DFT results

pair of neighbouring O_Se substitutional defects in the same plane of a free-standing 2H-MoSe2 monolayer
functional: rev-vdW-DF2
ground-state charge for electron chemical potential at midgap: 0.00 e